Computed values

Ti8Al2C3NO2 (Cm); DFT-PBEsol; volume 12 Å3/atom
Ga₂BAs₂Sb (#44); HSEsol+SOC; calculated min. direct gap 1.597 eV; hole eff. mass (directional harmonic avg.) 0.145 m_e
Sc₂Fe₂CSn₂ (#12), (010) facet, 8.4 Å thick; DFT (r2SCAN); workfunction 3.8 eV
Ca₃ZnAl₃Sn₂ (#189); SCAN+rVV10; calculated VBM–CBM gap 0.0 eV
KIBr (#12); hybrid DFT (HSE06) (remark: doubtful: it includes the strain energy of another functional's geometry); ΔHf -1.3 eV/atom
Ba2LuBiO6 (Fm-3m), neutral Ba vacancy, 30-atom cell, from the pure elements; GAM (remark: doubtful: it includes the strain energy of another functional's geometry); defect formation enthalpy ΔHf 7.7 eV
Ga₆Al₂N₃As₅ (#1), P-for-N substitution (PN) (site 2 of 3), substituted fraction x = 1/6; DFT (r2SCAN); substitution energy E_sub 0.0 eV
In₅P₃S₃ (#6); r2SCANh; calculated widest gap in the density of states around EF 1.742 eV; calculated electronic gap between occupied and empty levels 1.742 eV